Crystal & Case & Theory & Density of states N(E) averaged over approximately EF ± 0.2 eV [states/eV per atom] \\
\hline
Sn2Rh & (101)-oriented slab, ~11 Å thick, outermost Sn replaced by Pb & MS-PBEl & 0.554 \\